Simulation summary

compound, symmetry, case, theory, remark, E_vac − E_VBM [eV]
ordered In0.5Ga0.5Se0.5Te0.5, P3m1, "2D sheet, thickness of 2 layers", r²SCAN+D3(BJ)-ATM, doubtful, 5.5